DFT results

Calculations on Si on C's site at the perfect 60° dislocation in C (Fd-3m) (Burgers vector 1/2⟨110⟩, line along ⟨110⟩, glide plane (111), core structure: glide set, with a 5/7 ring and its core atoms paired along the line, one defect per 10.1 Å of line) with HSE06 on r2SCAN geometries (remark: the same calculation in r2SCAN missed its lab check in Si) yield a defect–dislocation binding energy for q = 0, positive for attraction of 4.06 eV.